one-shot HSE06 on r²SCAN+rVV10 orbitals and geometries predicts that an m-HfO2 (110) slab in vacuum (P21/c, 8 cation layers) (2 N substituted for 3 O, 1× per 38 Å² surface cell on each side) (remark: not checked against measurements) has a specific surface energy (mean of both faces, relative to the crystal and free NH3 and H2O at 0 K) of 3.47 J/m2, a ΔE vs. bulk m-phase (P21/c) and free NH3 and H2O at 0 K of 1024.1 meV per cation, an oxygen-to-nitrogen exchange reaction energy of the bare film with NH3, evolving H2O, per 3 O replaced by 2 N (negative when favoured) of 4.610 eV and an ionisation energy minus that of the adsorbate-free film (taken from the bulk valence band edge, mean of both sides) of 0.07 eV.

rev-vdW-DF2 predicts that cyclo[CCCHCHCH]* isomerization to CHCHCHCC* over Si-terminated PtSi(011) (indexed with b < a < c) (remark: not checked against measurements; the surface itself rearranges) has a reaction energy for separately adsorbed reactants and products of 0.79 eV.

PBE0-D3(BJ)//ωB97X-D3(BJ) gives the addition reaction VOCl3 + BH3 → VH(BH2O)Cl3 in the gas phase (remark: not checked against measurements) a ΔHr(T = 298 K) of -35.3 kJ mol⁻¹.

harmonic transition-state theory on RPBE//rev-vdW-DF2 gives Rh(CH2CHCH2)3* → Rh(CH2CHCH2)2* + CH2CHCH2* on NH-precovered Rh(111) (3.8 NH/nm²) (surface cell area 1.57 nm²) (remark: any barrier to entering the layer is left out; only an estimate, as no saddle converged; may be too fast, as any rise to the separated fragments isn't counted) a log10 of the reactive uptake coefficient at 300 °C, excluding site blocking by the layer of -14.7.

DFT (PBEsol) predicts that the band of the Mo-Cl stretch of Cl bonded to Mo and Ru (one mode per cell) at the reacting site after the step MoOCl4 → MoOCl3* + Cl* on bare ruthenium (0001) substrate (cell area 1.0 nm²) (remark: such values missed their lab check in r2SCAN+rVV10; the product may have lower forms) has a harmonic vibrational frequency of 328 cm⁻¹.

rev-vdW-DF2 gives the Si-terminated TiSi(210) slab with SiCl2I2 adsorbed (bulk axes b < c < a) (remark: this method missed its lab check; an adsorbate has partly split; some starts fell apart, so it may be short-lived) an adsorption energy E_ads (negative = bound) of -2.09 eV and a formation energy referenced to gas-phase HCl, SiH4, HI and H2 of -4.96 eV.

r2SCAN meta-GGA gives an O atom (neighbours Zn at 1.94 Å (which has 5 O), In at 2.04 Å (6 O), In at 2.05 Å (5 O); 3.16 Å from the defect) at an O vacancy (charge 0; the missing O was bonded to 3 In and 1 Zn; nearest metals In at 1.9 Å, In at 2.0 Å, In at 2.4 Å, Zn at 2.7 Å and Ga at 3.6 Å) in amorphous In-Ga-Zn-O (In:Ga:Zn = 4:1:1) (remark: not checked against measurements; a learned potential made the glass; it may ionize in a larger cell; with the core hole its sign may differ) an initial-state O 1s core-level shift (CLS) from the mean O binding energy in the defect-free film of -0.65 eV and an O 1s BE shift (initial state only, same atom, defective minus pristine) of -0.32 eV.

rev-vdW-DF2 gives aluminum–ligand bond scission Al(N(CH3)2)Br2* → AlBr2* + N(CH3)2* on Al/Sc-terminated Al3Sc(111) (remark: this method missed its lab check) a forward activation barrier from the adsorbed reactant of 0.78 eV and a transition-state level on the energy profile, with the gas-phase reactant as zero of -1.29 eV.

RPBE at r²SCAN's lattice predicts that a defect pair of hydrogen in an interstitial position and a vacant oxygen site in monoclinic zirconium dioxide in P21/c (charge +1, at a 3-fold site of O, C1 symmetry, local vibrational mode: the 2nd highest of 2) (remark: the H fills the vacancy) has a harmonic frequency of 1077 cm⁻¹.

ωB97M-V/C-PCM//B3LYP-D4 predicts that the SiF3-OSi(NH2)3 + HF2⁻ reaction in water (Si–O cleavage, silicon oxynitride cluster model) (associative pathway, 3 additional explicit waters, etchant concentration 1 mol/L) (remark: this method missed its lab check) has a Gibbs energy of the seventh transition state relative to the separated reactants (Si-O breaks, 25 °C) of -4.1 kJ/mol and a G_rel of the product complex (25 °C, reference: infinitely separated reactants) of -46.3 kJ mol⁻¹.

r2SCAN meta-GGA predicts that O-vacancy defect in a-InGaZnO4 cooled at 270 K ps⁻¹ (number of atoms: 168, sample index: 4, Fermi level: CBM, reference: ½O2) (remark: a learned potential made the glass; not checked against measurements) has a formation energy E^f[X^q] of the lowest-energy site, q = +2 of 1.65 eV and a formation energy E^f[X^q] of the lowest-energy site, q = 0 of 2.83 eV.

LAK + Landauer transport gives the Σ13 (001) twist grain boundary in fcc Al (remark: the same calculation in r2SCAN missed its lab check) an area-specific resistance of 0.247 fΩ m², a mean electron reflectance of 26.2 % and a Landauer conductance divided by cross-sectional area of 1.061 ×10¹⁵ S/m².

PBEsol on r²SCAN geometries predicts that slip by 1/2[1-10] on (111) in AlSb in F-43m (in the glide set) (remark: not checked against measurements) has an unstable stacking-fault energy, relaxed only along the normal of 2834 mJ/m².

PW6B95-D3(BJ)//ωB97X-D3(BJ) predicts that the reactant complex of the gas-phase reaction Si(CH3)3(OCH3) + Si(NH2)(OSiH3)3 → Si(CH3)3(NHSi(OSiH3)3) + CH3OH (singlet; second reactant: a molecular model of an amino group on oxide; surface modeled: silicon oxynitride) (remark: not checked against measurements) has a relative enthalpy at 298 K (vs. separated reactants) of -32.7 kJ mol⁻¹.

r²SCAN on r²SCAN+rVV10 geometries predicts that a surface Ru atom (bonded to 6 Al and 4 Ru, and to 2 Cl of the adsorbate; 0.2 Å above the adsorbate-free surface's top heavy atom) beside reacted NbCl5 (split into Cl3Nb (on Al and Ru) and 2 × Cl (on Al and Ru)) on pristine RuAl (110) facet (adsorbed at a surface density of 1.00 × 10¹⁴ per cm²) (remark: other products may be lower) has a ground-state Bader charge of Ru of -1.16 e and a Q_Bader of Ru (final state, incl. core-hole charge) of -1.07 e.

DFT-LDA gives the P21/c monoclinic phase of Hf0.5Zr0.5O2 with Lu dopants on 12.5% of cation sites and Ta co-dopants on 12.5% (0 GPa, Hf12Zr12Lu4Ta4O64 quasirandom supercell, single configuration) a one third of the trace of the static dielectric tensor at fixed strain of 18.9, a smallest principal component of the clamped static dielectric tensor of 15.3, an intermediate principal static dielectric constant at constant strain of 19.7 and a highest principal static relative permittivity at constant strain of 21.8.

r²SCAN+rVV10 predicts that SiMe4 adsorbed on Ge(100)-(2×1), with one Cl on each dimer atom (associative (non-dissociative) adsorption at 0.78 nm⁻²) (remark: not checked against measurements) has an adsorption energy (negative if bound) of -0.28 eV.

optB88-vdW//rev-vdW-DF2 predicts that the surface reaction CH2CCHC_ads → CH2CCC_ads + H_ads on CoSi(100), Co/Si termination (remark: the same calculation in rev-vdW-DF2 missed its lab check) has a forward activation barrier from the adsorbed reactant of 1.24 eV.

r²SCAN-D4//ωB97X-D3(BJ) predicts that electron ionization of gaseous TiF4(AsH3) with neutral loss of TiF4 to leave AsH3⁺ and 2 free electrons (remark: not checked against measurements) has a thermochemical threshold at 0 K of 9.85 eV.

ωB97M-V/C-PCM//B3LYP-D4 predicts that the aqueous cleavage of the Si-Si bond of Si(BH3⁻)(SiH3)(OH)-SiH3 (a cluster model of silicon with boron) by OH⁻ (associative pathway, 3 additional explicit waters, etchant concentration 1 mol/L) (remark: this method missed its lab check; continuum solvation is poor at so high a charge) has a Δ‡G at 25 °C (greatest increase from the reactants or any preceding local minimum) of 70.1 kJ mol⁻¹ and a log₁₀(k_TST/s⁻¹) per bond (25 °C, [etchant] = 1 M) of 0.5.

rev-vdW-DF2//r²SCAN+rVV10 predicts that the reaction Hf(NMe2)4 → C8H23HfN4* + H* (by C-H scission; Hf(NMe2)4 = tetrakis(dimethylamido)hafnium) at a full inhibitor layer of 1-hexyne (bound by BuCCH → C6H9* + ½ H2; 5.4 per nm²), less one molecule per cell, on W(110) (clean surface) (1.48 nm² supercell) (remark: not checked against measurements) has an apparent activation energy relative to the separated reactants of 1.36 eV, a surface reaction barrier starting from the adsorbed state of 1.83 eV and a ΔE‡ shift of the TS level by the inhibitor (inhibited − uninhibited, best site on each) of 4.40 eV.

transition-state theory on rev-vdW-DF2//r²SCAN+rVV10 gives the reaction N-H* + MoO2Cl2 → N-MoO2Cl* + HCl at a full inhibitor layer of 2,2,6,6-tetramethyl-3,5-heptanedione (enol) (bound by Hthd + NH2* → C11H19O2* + NH3; 1.7 per nm²), less one molecule per cell, on amorphous Si3N4 with 4.3 NH2 and 4.3 NH per 100 Å² of surface (A = 1.16 nm², P = 10 Pa) (remark: not checked against measurements; its edge-sharing tetrahedra may be unusually reactive; one patch of a glass that a learned potential made; the reference layer relaxed to a lower form; the slab has a lower form; with estimated vibrations) an Arrhenius parameter Ea for the rate constant from the adsorbed state at 400 °C of 1.01 eV, a log k (base 10, k in s⁻¹) for the surface reaction from the adsorbed state at 400 °C of 5.6, a log10 of the backward rate constant (s⁻¹) at 400 °C of 10.3, a kB T² d ln k_des/dT for the gaseous product at 400 °C of 0.37 eV, a log10 of the desorption rate constant of the gaseous product in s⁻¹ at 400 °C of 12.3 and a base-10 logarithm of the reactive sticking coefficient, 400 °C of -4.7.

HSE06 ΔSCF on r²SCAN+rVV10 geometries predicts that an O atom (in OS; bonded to S, and to Si of the surface) of reacted SOCl2 (split into OS (on Si) and 2 × Cl (on Si)) on clean Si(100)-p(2×2) with buckled dimers (adsorbed at a surface density of 0.85 × 10¹⁴ per cm²) (remark: its lab check passed, but had no case like this; other products may be lower) has an O 1s core-level binding energy (CLBE, from the surface's pre-adsorption vacuum level, aligned to one measured peak) of 536.29 eV.

PBE0-D3(BJ)/SMD//B3LYP-D4 gives SiF3(CH3) + NH2OH → CH4 + SiF3(ONH2) (in water) (purely implicit solvation in pure water, undissociated molecules at 1 M) (remark: checked against only a few measurements) a reaction Gibbs energy ΔrG at 25 °C of -56.2 kJ mol⁻¹.